Calculations on Al₂BPAs₂ (P3m1, trigonal) with HISS+SOC yield a me* of 0.21 mₑ.